Cd1 Mg1 Te5 Zn3 (Imm2), Br incorporated on the Te sublattice (site 4 of 5), 10% Br substitution / DFT (r2SCAN) / unit-cell parameter a: 4.458 Å / lattice constant b: 4.455 Å / mean dopant–neighbour distance over the 4 closest atoms: 2.733 Å / relative change in volume per atom: 0.865 %
HfFePdAl (I-4m2), Pb substituting for Al, 1 in 8 / PET-OMat-S (machine-learned potential) / ΔE_sub: 1.94 eV
γ-Li₃PS₄, I incorporated on the S sublattice (site 2 of 3), substituted fraction x = 1/16 / DFT-LDA (remark: doubtful: it includes the strain energy of another functional's geometry) / ΔE_sub: 1.08 eV
BaMgSi (Pnma), (010) surface, 11.9 Å film / DFT-LDA / valence band maximum below the vacuum level: 3.19 eV
Co2 Ga1 Ge1(110) (Fm3̄m), 8.1 Å thick / HSE12s (remark: doubtful: the cells may be in different spin or electronic states, so their differences needn't come from the stated change) / WF: 4.08 eV
Ca1 F1 Se2 Y1(100) (P4/nmm), 7.9 Å thick / DFT (r2SCAN) / surface energy σ: 0.69 J m⁻²
Ag2 Rb2 Se1 Te1 (P6̄m2) / HSEsol / calculated largest energy gap near the Fermi level: 0.637 eV / calculated energy gap between occupied and unoccupied states: 0.637 eV
Al1 Co4 Cu7 (Cm), neutral vacancy on the Co sublattice (next to 1 Al, 4 Co and 7 Cu), calculated in a cell of 36 atoms / DFT (r2SCAN) / density of states within about 0.4 eV of the Fermi energy: 0.561 states/eV per atom / degree of spin polarisation around E_F: -45.52 % / total spin magnetic moment of the cell: 17.18 Bohr magnetons / largest on-site spin moment: 1.767 Bohr magnetons
MgZr2Pt (P4mm), (110) surface, 11.7 Å film / hybrid DFT (HSE06) / WF: 3.88 eV
As2 La2 S1 Sc4 (Cm) / r²SCAN+rVV10 / E_form: -1.18 eV/atom
C2 Ga1 Se1 Ti4 (P6̄m2) / hybrid DFT (HSE06) / density of states within about 0.4 eV of the Fermi energy: 0.231 states/eV per atom
Ti1 Zn3 Zr2(101) (P4/mmm), 9.2 Å thick / HISS (remark: doubtful: it includes the strain energy of another functional's geometry) / surface energy σ: 2.13 J m⁻²